Task: estimate the GW (G0W0@LDA) result for trigonal Ga2AlP2As in P3m1, no. 156.
Answer: theoretical minimum vertical band gap 2.096 eV

Q: What does GGA-PBEsol give for Ni6Al2BiSb in Pmm2?
A: The volume is 14.5 A^3/atom.